thermal ALD of Mo3Si on Si-terminated Mo3Si(110) from Mo(PF3)6, then SiH2I2, doses: 10 Pa for 2 s then 100 Pa for 10 s, with 5 s purges by a mean-field microkinetic model on RPBE//rev-vdW-DF2 (worse than guessing on published processes) (remark: this model missed its lab check; no growth of Mo3Si; that may be false, as this functional puts deposition too far uphill) → net Mo deposition per ALD cycle at 100 °C 0.00 atoms/nm², net Si deposition per ALD cycle at 100 °C 0.00 atoms/nm², net Mo deposition per ALD cycle at 200 °C 0.00 atoms/nm², net Si deposition per ALD cycle at 200 °C 0.00 atoms/nm², net Mo deposition per ALD cycle at 300 °C 0.00 atoms/nm², net Si deposition per ALD cycle at 300 °C 0.00 atoms/nm²